* Fe₄Ti₃P₄ (Immm): r2SCAN 3d orbital population per Ti atom (occupied states) 3.0, centroid of the occupied Ti 3d PDOS (EF = 0) -2.52 eV, 3d orbital population per Fe atom (occupied states) 7.0, centroid of the occupied Fe 3d PDOS (EF = 0) -2.28 eV, 3p orbital population per P atom (occupied states) 3.7, centroid of the occupied P 3p PDOS (EF = 0) -5.27 eV
* Zr₄AlN₃ (P6₃/mmc): r2SCAN 3p orbital population per Al atom (occupied states) 2.2, centroid of the occupied Al 3p PDOS (EF = 0) -2.51 eV, 4d orbital population per Zr atom (occupied states) 2.6, centroid of the occupied Zr 4d PDOS (EF = 0) -3.50 eV, 2p orbital population per N atom (occupied states) 4.1, centroid of the occupied N 2p PDOS (EF = 0) -5.45 eV
* CuPd₂Rh (P4/mmm): r2SCAN 4d orbital population per Rh atom (occupied states) 8.1, centroid of the occupied Rh 4d PDOS (EF = 0) -2.67 eV, 4d orbital population per Pd atom (occupied states) 9.3, centroid of the occupied Pd 4d PDOS (EF = 0) -2.96 eV, 3d orbital population per Cu atom (occupied states) 9.8, centroid of the occupied Cu 3d PDOS (EF = 0) -2.26 eV
* ZnIrCoTi (F4̄3m): r2SCAN 3d orbital population per Zn atom (occupied states) 9.9, centroid of the occupied Zn 3d PDOS (EF = 0) -7.09 eV
* La2PdPt3Al2 (P3m1): r2SCAN 5d orbital population per Pt atom (occupied states) 9.0, centroid of the occupied Pt 5d PDOS (EF = 0) -3.62 eV, 3p orbital population per Al atom (occupied states) 2.1, centroid of the occupied Al 3p PDOS (EF = 0) -3.42 eV
* NpScK₂S₄ (P2/m): r2SCAN+rVV10 3p orbital population per K atom (occupied states) 6.0, barycentre of the filled part of the K 3p band referenced to the valence band edge Ev -14.99 eV, 3d orbital population per Sc atom (occupied states) 1.5, 6d orbital population per Np atom (occupied states) 2.0, 5f orbital population per Np atom (occupied states) 4.2, barycentre of the filled part of the Np 5f band referenced to the valence band edge Ev -0.99 eV
* MoRb₂O₂S₂ (C2/c): r2SCAN+rVV10 3p orbital population per S atom (occupied states) 4.7, barycentre of the filled part of the S 3p band referenced to the valence band edge Ev -1.40 eV
* Sn4BiSb (Pmmm): r2SCAN+rVV10 6p orbital population per Bi atom (occupied states) 3.0, centroid of the occupied Bi 6p PDOS (EF = 0) -3.10 eV, 5s orbital population per Sb atom (occupied states) 1.8, centroid of the occupied Sb 5s PDOS (EF = 0) -9.14 eV, 5p orbital population per Sb atom (occupied states) 3.1, centroid of the occupied Sb 5p PDOS (EF = 0) -3.30 eV
* ordered Ba₀.₅Ca₀.₅SnCl₄ (P1̄): r2SCAN+rVV10 5p orbital population per Ba atom (occupied states) 6.0, barycentre of the filled part of the Ba 5p band referenced to the valence band edge Ev -11.63 eV, 5s orbital population per Sn atom (occupied states) 1.9, barycentre of the filled part of the Sn 5s band referenced to the valence band edge Ev -4.18 eV, 5p orbital population per Sn atom (occupied states) 1.4, 3p orbital population per Cl atom (occupied states) 5.6
* GaPd₆Ba₂Ge (C2/m): r2SCAN 4p orbital population per Ga atom (occupied states) 2.3, centroid of the occupied Ga 4p PDOS (EF = 0) -2.70 eV, 4s orbital population per Ge atom (occupied states) 1.4, centroid of the occupied Ge 4s PDOS (EF = 0) -9.27 eV, 4p orbital population per Ge atom (occupied states) 3.0, centroid of the occupied Ge 4p PDOS (EF = 0) -3.23 eV
* Ni₃MoCa₂P₄ (P4̄m2): r2SCAN 4d orbital population per Mo atom (occupied states) 5.7, centroid of the occupied Mo 4d PDOS (EF = 0) -2.70 eV, 3d orbital population per Ni atom (occupied states) 8.9, centroid of the occupied Ni 3d PDOS (EF = 0) -2.52 eV, 3p orbital population per P atom (occupied states) 3.9, centroid of the occupied P 3p PDOS (EF = 0) -4.53 eV
* SrGeF₄ (P4/nmm): r2SCAN+rVV10 4s orbital population per Ge atom (occupied states) 1.7, barycentre of the filled part of the Ge 4s band referenced to the valence band edge Ev -3.82 eV, 4p orbital population per Ge atom (occupied states) 1.0, barycentre of the filled part of the Ge 4p band referenced to the valence band edge Ev -3.50 eV, 2p orbital population per F atom (occupied states) 5.7, barycentre of the filled part of the F 2p band referenced to the valence band edge Ev -3.56 eV
* Sc6GeS5 (C2/m): r2SCAN 3p orbital population per S atom (occupied states) 4.8, centroid of the occupied S 3p PDOS (EF = 0) -5.49 eV
* ScPa₂B₆C₃ (P6/mmm): r2SCAN 6d orbital population per Pa atom (occupied states) 2.4, 5f orbital population per Pa atom (occupied states) 1.7, centroid of the occupied Pa 5f PDOS (EF = 0) -1.59 eV, 3d orbital population per Sc atom (occupied states) 1.8, centroid of the occupied Sc 3d PDOS (EF = 0) -3.18 eV, 2p orbital population per B atom (occupied states) 2.4
* NbTaZnO₆ (P3̄1c): r2SCAN 2p orbital population per O atom (occupied states) 4.9, barycentre of the filled part of the O 2p band referenced to the valence band edge Ev -2.31 eV
* ThBa₂PoO₆ (R3̄): r2SCAN 5p orbital population per Ba atom (occupied states) 5.9, barycentre of the filled part of the Ba 5p band referenced to the valence band edge Ev -12.15 eV, 6d orbital population per Th atom (occupied states) 1.5, barycentre of the filled part of the Th 6d band referenced to the valence band edge Ev -3.43 eV, 5f orbital population per Th atom (occupied states) 0.7, barycentre of the filled part of the Th 5f band referenced to the valence band edge Ev -2.41 eV
* Pd₂Mg₄Y (P4₂/mnm): r2SCAN 4d orbital population per Y atom (occupied states) 2.1, centroid of the occupied Y 4d PDOS (EF = 0) -2.03 eV, 4d orbital population per Pd atom (occupied states) 9.6, centroid of the occupied Pd 4d PDOS (EF = 0) -3.34 eV
* GdTl₂NaF₆ (I4/m): r2SCAN 4f orbital population per Gd atom (occupied states) 7.1, barycentre of the filled part of the Gd 4f band referenced to the valence band edge Ev -1.20 eV, 2p orbital population per F atom (occupied states) 5.6, barycentre of the filled part of the F 2p band referenced to the valence band edge Ev -2.05 eV
* C₁₁H₁₀F₃IN₂O₃S (P1̄): r2SCAN+rVV10 2p orbital population per N atom (occupied states) 3.4, barycentre of the filled part of the N 2p band referenced to the valence band edge Ev -4.90 eV, 3p orbital population per S atom (occupied states) 1.4, barycentre of the filled part of the S 3p band referenced to the valence band edge Ev -5.88 eV, 5p orbital population per I atom (occupied states) 4.6, barycentre of the filled part of the I 5p band referenced to the valence band edge Ev -1.02 eV
* RbCrSnTe3 (P21/m): r2SCAN+rVV10 5p orbital population per Sn atom (occupied states) 2.3, 5s orbital population per Te atom (occupied states) 1.8, barycentre of the filled part of the Te 5s band referenced to the valence band edge Ev -11.33 eV, 5p orbital population per Te atom (occupied states) 4.6, barycentre of the filled part of the Te 5p band referenced to the valence band edge Ev -2.78 eV
* AmI₂·2H₂O (C2/c): r2SCAN 6d orbital population per Am atom (occupied states) 0.9, barycentre of the filled part of the Am 6d band referenced to the valence band edge Ev -4.83 eV, 5f orbital population per Am atom (occupied states) 7.0, barycentre of the filled part of the Am 5f band referenced to the valence band edge Ev -0.14 eV, 2p orbital population per O atom (occupied states) 4.9, barycentre of the filled part of the O 2p band referenced to the valence band edge Ev -8.40 eV
* C₈H₂₂Al₂F₂N₂O₈P₂ (P1̄): r2SCAN+rVV10 2p orbital population per C atom (occupied states) 3.1, barycentre of the filled part of the C 2p band referenced to the valence band edge Ev -3.48 eV, 3p orbital population per P atom (occupied states) 1.1, barycentre of the filled part of the P 3p band referenced to the valence band edge Ev -4.95 eV, 2p orbital population per O atom (occupied states) 5.1, barycentre of the filled part of the O 2p band referenced to the valence band edge Ev -2.54 eV
* NiAg₂Rb₃Cl₈ (P3̄m1): r2SCAN+U+rVV10 3p orbital population per Cl atom (occupied states) 5.6, centroid of the occupied Cl 3p PDOS (EF = 0) -2.09 eV
* Pt₅Pd₅Ta₂ (C2/m): r2SCAN 5d orbital population per Ta atom (occupied states) 3.7, centroid of the occupied Ta 5d PDOS (EF = 0) -3.75 eV, 4d orbital population per Pd atom (occupied states) 9.3, centroid of the occupied Pd 4d PDOS (EF = 0) -3.10 eV, 5d orbital population per Pt atom (occupied states) 8.9, centroid of the occupied Pt 5d PDOS (EF = 0) -3.63 eV
* RaAsH (R3m): r2SCAN+rVV10 4s orbital population per As atom (occupied states) 1.7, barycentre of the filled part of the As 4s band referenced to the valence band edge Ev -9.66 eV, 4p orbital population per As atom (occupied states) 4.5, barycentre of the filled part of the As 4p band referenced to the valence band edge Ev -1.53 eV, 1s orbital population per H atom (occupied states) 1.0, barycentre of the filled part of the H 1s band referenced to the valence band edge Ev -5.88 eV
* Ta₂Ti₄Ge₃C₃ (C2/c): r2SCAN 3d orbital population per Ti atom (occupied states) 2.9, centroid of the occupied Ti 3d PDOS (EF = 0) -2.83 eV, 5d orbital population per Ta atom (occupied states) 3.9, 4s orbital population per Ge atom (occupied states) 1.4, centroid of the occupied Ge 4s PDOS (EF = 0) -9.05 eV, 4p orbital population per Ge atom (occupied states) 2.9
* In₂FePbO₆ (R3): r2SCAN+U 5s orbital population per In atom (occupied states) 0.6, centroid of the occupied In 5s PDOS (EF = 0) -6.04 eV, 5p orbital population per In atom (occupied states) 0.7, centroid of the occupied In 5p PDOS (EF = 0) -4.42 eV, 2p orbital population per O atom (occupied states) 5.0, centroid of the occupied O 2p PDOS (EF = 0) -3.47 eV
* Sr6RhIr (C2/m): r2SCAN+rVV10 4d orbital population per Rh atom (occupied states) 9.2, centroid of the occupied Rh 4d PDOS (EF = 0) -1.48 eV, 5d orbital population per Ir atom (occupied states) 9.0, centroid of the occupied Ir 5d PDOS (EF = 0) -1.59 eV
* In2SnSe4 (C2/m): r2SCAN+rVV10 4p orbital population per Se atom (occupied states) 4.5, centroid of the occupied Se 4p PDOS (EF = 0) -3.12 eV
* BiGa₃In (C2/m): r2SCAN 5s orbital population per In atom (occupied states) 1.4, centroid of the occupied In 5s PDOS (EF = 0) -4.53 eV, 5p orbital population per In atom (occupied states) 1.5, 4s orbital population per Ga atom (occupied states) 1.2, centroid of the occupied Ga 4s PDOS (EF = 0) -5.80 eV, 4p orbital population per Ga atom (occupied states) 1.9
* SnAg₂TeO₆ (C2/m): r2SCAN 5s orbital population per Te atom (occupied states) 0.7, barycentre of the filled part of the Te 5s band referenced to the valence band edge Ev -10.75 eV, 5p orbital population per Te atom (occupied states) 1.3, barycentre of the filled part of the Te 5p band referenced to the valence band edge Ev -6.69 eV, 2p orbital population per O atom (occupied states) 5.1, barycentre of the filled part of the O 2p band referenced to the valence band edge Ev -3.52 eV
* MoGdBa₂O₆ (C2/m): r2SCAN+U 5p orbital population per Ba atom (occupied states) 5.9, barycentre of the filled part of the Ba 5p band referenced to the valence band edge Ev -12.35 eV, 5d orbital population per Gd atom (occupied states) 1.3, barycentre of the filled part of the Gd 5d band referenced to the valence band edge Ev -3.84 eV, 4f orbital population per Gd atom (occupied states) 7.1, barycentre of the filled part of the Gd 4f band referenced to the valence band edge Ev -3.39 eV